Within r2SCAN, magnesium at the silicon position in zircon-type ZrSiO4 (remark: this charge state isn't settled) is found to have a QTAIM charge of the Mg atom with the defect in the +3 charge state of 1.74 e, a QTAIM charge of the Mg atom with the defect in the +2 charge state of 1.74 e, a QTAIM charge of the Mg atom with the defect in the +1 charge state of 1.74 e and a QTAIM charge of the Mg atom with the defect in the -2 charge state of 1.73 e.
Within r²SCAN+rVV10, a magnesium interstitial defect in Bi3SbTe6 in R-3m (ordered phase of the alloy) is found to have a QTAIM charge of the Mg atom with the defect in the +2 charge state of 1.62 e.